crystal	space group	system	experiment	functional	remark	result
Zr<sub>36</sub>Ni<sub>11</sub>N<sub>12</sub>I	No. 25	-	-	r2SCAN	-	B<sub>0</sub> 161 GPa
Rb3Mg2BrCl6	P4/mmm	-	-	r2SCAN+rVV10	-	calculated band gap E<sub>g</sub> 4.66 eV
Bi<sub>2</sub>GaZrVO<sub>9</sub>	No. 1	-	-	r2SCAN+rVV10	-	volume 12.8 Å³/atom
Pb<sub>15</sub>NiS<sub>32</sub>	No. 5	-	-	HSE06	-	volume 23.8 Å³/atom
Mg<sub>30</sub>CdFeO<sub>32</sub>	No. 123	-	-	r2SCAN+U	-	elastic shear modulus 126 GPa; elastic modulus (E) 303 GPa
Sr<sub>24</sub>MoSi<sub>7</sub>O<sub>7</sub>N	No. 1	-	-	r2SCAN+rVV10	-	ρ<sub>calc</sub> 4.08 g/cc; E<sub>coh</sub> 4.07 eV per atom
Fe11V2O4(PO4)7	P1	-	-	r2SCAN+U	-	E<sub>f</sub> -2.16 eV per atom
FeAlGe	I4mm	neutral Fe vacancy	-	r2SCAN	-	M<sub>tot</sub>(with vacancy) − M<sub>tot</sub>(pristine) 1.75 μ_B
davemaoite (CaSiO<sub>3</sub>)	No. 221	-	-	PBEsol	-	elastic shear modulus 163 GPa; elastic modulus (E) 396 GPa
Ca<sub>3</sub>Ge<sub>2</sub>Si(BO<sub>3</sub>)<sub>6</sub>	No. 2	-	-	r2SCAN	-	ρ<sub>calc</sub> 3.65 g/cc; E<sub>coh</sub> 6.26 eV per atom
TbYSb<sub>2</sub> (10-14) surface	No. 166	-	-	r2SCAN+rVV10	-	surface energy per unit area 0.76 J m⁻²
AlTaO<sub>4</sub>	No. 86	-	-	r2SCAN	-	area-averaged γ of the equilibrium crystal shape (ECS) 0.55 J m⁻²; fractional area of the dominant set of symmetry-equivalent faces on the Wulff polyhedron 45 %; flatness of the crystal's equilibrium form 1; elongation of the crystal's equilibrium form 2.61; Wulff crystal sphericity 0.84; E<sub>f</sub> of a 5 nm nanoparticle -2.985 eV per atom
Y9N11	P4/mmm	-	-	r2SCAN	-	E<sub>f</sub> -1.70 eV per atom
Au<sub>2</sub>Al<sub>3</sub>O<sub>6</sub>	No. 189	-	-	r2SCAN	-	E<sub>f</sub> -2.20 eV per atom
Ir<sub>10</sub>BeZn<sub>9</sub>	No. 8	-	-	r2SCAN	-	ρ<sub>calc</sub> 15.32 g/cc; energy above the convex hull of competing phases 29 meV per atom; E<sub>coh</sub> 4.64 eV per atom; total DOS at the Fermi energy 0.25 per eV per atom
K2LaTh5O11N	P21/m	-	-	DD-RSH-CAM	-	bandgap calculated with the DD-RSH-CAM functional 4.97 eV
luzonite Ga<sub>0.75</sub>Al<sub>0.25</sub>As	-	-	-	r2SCAN	-	B<sub>0</sub> 73 GPa
KTaN2	Pbca	-	-	r2SCAN	-	net magnetic moment μ 0.00 μB/atom
B<sub>2</sub>SO<sub>6</sub>	No. 87	-	-	r2SCAN+rVV10	-	volume 11.1 Å³/atom
Nd<sub>2</sub>ZnO<sub>4</sub>	No. 138	start: r²SCAN	-	GW (G0W0@r2SCAN)	4f levels left out	calculated band gap E<sub>g</sub> 3.56 eV
SrCdGe	Pnma	-	-	HSE06 with spin-orbit coupling	-	calculated band gap E<sub>g</sub> 0.00 eV
ZnCl2	P-3m1	-	ZnCl2 (phase not stated): cohesive energy = 2.73 eV per atom (heats of formation); ZnCl2 (α, I-42d): density = 2.91 g/cm³	r2SCAN+rVV10	-	ρ<sub>calc</sub> 3.60 g/cc; energy above the convex hull of competing phases 16 meV per atom; E<sub>coh</sub> 2.84 eV per atom
Sr4In2N	I41/amd	-	-	HSE06	-	calculated band gap E<sub>g</sub> 0.00 eV
Lu<sub>2</sub>BiO<sub>2</sub>	No. 164	-	-	r2SCAN+rVV10	-	B<sub>0</sub> 111 GPa